Task: estimate the DFT (LDA) result for NbZrSi$_{2}$ (Pmmm, no. 47).
Answer: E$_{f}$ -0.49 eV atom⁻¹

In experiments on NbN (phase not stated), the formation enthalpy is -59 kcal/mol (298 K).
Q: What does revPBE give for WC-type NbN (remark: doubtful: it includes the strain energy of another functional's geometry)?
A: The E$_{f}$ is -1.02 eV atom⁻¹.

In the lab, ZnSnP2 (I-42d) shows a formation enthalpy of -0.224 eV/atom.
Q: What does DFT-PBEsol give for chalcopyrite ZnSnP2 (I-42d) (remark: doubtful: it includes the strain energy of another functional's geometry)?
A: The E$_{f}$ is -0.19 eV atom⁻¹.

Q: What does DFT-PBE give for PbLaTi2O6 (R32) (remark: doubtful: it includes the strain energy of another functional's geometry)?
A: The E$_{f}$ is -2.73 eV atom⁻¹.

Task: estimate the DFT-PBEsol result for TaBiSn$_{2}$O$_{6}$ (Amm2, no. 38).
Answer: E$_{f}$ -1.74 eV atom⁻¹

Q: What does DFT (r2SCAN) give for Y$_{2}$MgC$_{2}$ (P-6m2, no. 187)?
A: The E$_{f}$ is 0.05 eV atom⁻¹.

Task: estimate the DFT-PBE result for Al$_{2}$VGe (P4/mmm, no. 123).
Answer: E$_{f}$ -0.01 eV atom⁻¹

Experiment gives AlYO3 (perovskite, Pnma) a formation enthalpy of -1813.4 kJ/mol, or -3.7589 eV/atom (298 K).
Q: What does DFT-PBEsol give for cubic perovskite AlYO$_{3}$?
A: The E$_{f}$ is -3.31 eV atom⁻¹.

Task: estimate the PET-MAD-S 1.6 (machine-learned potential) result for CdSn5Se6 (Cmm2).
Answer: E$_{f}$ -0.31 eV atom⁻¹

Q: What does DFT (r2SCAN) give for PbZrSrBaO$_{6}$ (F-43m, no. 216)?
A: The E$_{f}$ is -2.77 eV atom⁻¹.

Q: What does MACE-MPA-0 (machine-learned potential) give for dolomite-type BaB$_{2}$TiO$_{6}$?
A: The E$_{f}$ is -2.97 eV atom⁻¹.

Task: estimate the PBEsol+D3(BJ) result for HgAu$_{4}$La$_{2}$Ge (R-3m, no. 166) (remark: doubtful: it includes the strain energy of another functional's geometry).
Answer: E$_{f}$ -0.59 eV atom⁻¹